Calculated properties

crystal, symmetry, case, theory, remark, ionization energy [eV]
ordered SnS0.2Se0.8, "R-3m, no. 166", "(11-20)-oriented surface, film thickness 8.4 Å", PBE, -, 4.49
CdBiO2Cl, "P2_1/m, no. 11", "nanosheet, layer count 1", HSE06@PBE, -, 7.79
ordered Hg0.5Zn0.5S, "P3m1, no. 156", "(11-20)-oriented surface, film thickness 3.9 Å", HSE06@PBE, -, 6.80
diamond cubic Si, -, "(001)-oriented surface, 4.1 Å slab, dangling bonds saturated with H", LDA, -, 5.70
CdCl2-type NiI2, -, "nanosheet, 2L", rev-vdW-DF2, not the ground state, 5.27
Ni2O3, "R-3c, no. 167", "(0001)-oriented surface, film thickness 4.4 Å", r2SCAN, -, 5.65
ordered LiCd0.5Zn0.5P, "R3m, no. 160", "(11-20)-oriented surface, film thickness 8.4 Å", PBEsol, -, 4.24
Mo3S4SeTe, "Cm, no. 8", "nanosheet, layer count 1", PBE+D3(BJ), doubtful, 5.27
BiSbS2I2, Pmc21, "sheet, 1 layer", HSE06@PBE, -, 6.68
NbSiC2, "R3m, no. 160", "(11-20)-oriented surface, film thickness 6.4 Å", PBEsol, -, 4.16
zinc-blende SiGe, F-43m, "(110) surface, 9.8 Å film, hydrogen-capped", PBE0@PBE, -, 5.15
Pb2O3, "Cmcm, no. 63", "(010)-oriented surface, film thickness 16.6 Å", vdW-DF2, -, 5.34
Y2ScGaN4, R3m, "(11-20) surface, 8.2 Å film", PBEsol, -, 3.18
ordered AlSe0.5S0.5, "P3m1, no. 156", "nanosheet, layer count 1", LDA, -, 6.24
MgSnO2, "P2_1/m, no. 11", "(010)-oriented surface, film thickness 7.0 Å", PBEsol, -, 4.63
CaZn2As2, "P-3m1, no. 164", "(11-20)-oriented surface, film thickness 8.4 Å", HSE06@PBE, -, 4.56
InSbSe3, "R3m, no. 160", "nanosheet, layer count 1", r2SCAN+D4, doubtful, 6.07
InAlTe3, "R-3, no. 148", "(0001)-oriented surface, film thickness 19.5 Å", PBE+D3(BJ), -, 5.27
In2CO, "P3m1, no. 156", "(11-20)-oriented surface, film thickness 7.4 Å", PBE, -, 4.90
AlBNSb, "P3m1, no. 156", "(11-20)-oriented surface, film thickness 3.4 Å", PBEsol, -, 4.90
orthorhombic PdS2, Pbca, "sheet, 1 layer", LDA, -, 5.83
ordered In0.2Ga0.6Al0.2P, "R3m, no. 160", "(11-20)-oriented surface, film thickness 7.8 Å", r2SCAN, -, 5.66
GeSiN2O, "P2_1, no. 4", "(100)-oriented surface, film thickness 9.6 Å", PBEsol, -, 6.80
zinc blende GaBi, -, "(110)-oriented surface, film thickness 9.1 Å", PBE, -, 4.05
ordered As2Se1.5S1.5, -, nanosheet, HSE06@PBE, doubtful, 5.80
MoSeTe, "P-3m1, no. 164", "nanosheet, layer count 1", LDA, doubtful, 5.01
GaAl2P2As, Imm2, "(010) surface, 7.8 Å film", PBEsol, -, 5.45
Cs4RhCuC4, "P-3m1, no. 164", "(11-20)-oriented surface, film thickness 8.4 Å", PBEsol, -, 2.03
HfS2, -, nanosheet, revPBE, -, 6.27
ZnSiO3, "C2/m, no. 12", "(100)-oriented surface, film thickness 11.8 Å", PBEsol+D3(BJ), -, 6.42
rock salt LiBr, -, "(001)-oriented surface, film thickness 10.8 Å", revPBE+D3(BJ), -, 6.80
Li3PS4, "I-42m, no. 121", "(100)-oriented surface, film thickness 11.1 Å", PBEsol0, -, 6.84